Simulation summary

MoO2Br on the (111) surface of molybdenum by rev-vdW-DF2 (remark: this method missed its lab check on binding energies) -> harmonic free energy of adsorption at 10 Pa (200 °C) -5.48 eV, harmonic free energy of adsorption at 10 Pa (300 °C) -5.18 eV, harmonic free energy of adsorption at 10 Pa (400 °C) -4.87 eV
NiAsSe in P2_13, r2SCAN-relaxed structure by r2SCAN + SOC + Boltzmann transport with a constant mean free path (remark: not checked against measurements) -> transverse orbital magnetoresistance Δρ/ρ (averaged over three axes, with field times mean free path at 100 T nm) 1.8 %, transverse orbital magnetoresistance Δρ/ρ (averaged over three axes, with field times mean free path at 1000 T nm) 47 %, longitudinal orbital magnetoresistance Δρ/ρ (averaged over three axes, with field times mean free path at 100 T nm) 0.60 %, longitudinal orbital magnetoresistance Δρ/ρ (averaged over three axes, with field times mean free path at 1000 T nm) 18 %
near-interfacial V_O in Si0.5Ge0.5(001)/SiO2/HfO2 (Si0.5Ge0.5 pseudomorphic to Si), 0.1 Å into the amorphous SiO2 from interface 1, the upper (001) face of Si0.5Ge0.5 against SiO2, at a site bonded to 2 Si, Fermi level at the VBM of Si0.5Ge0.5, against O2 molecules by HSE06 (remark: one site in one model; not converged with the cell's size; not checked against measurements) -> formation energy (charge -2) 8.15 eV
dissociative electron ionisation of an isolated AlH2(NCO) molecule into AlH(NCO)⁺, atomic hydrogen and 2 outgoing electrons by r2SCAN-D4//ωB97X-D3(BJ) (remark: not checked against measurements) -> thermochemical threshold energy at 0 K 10.86 eV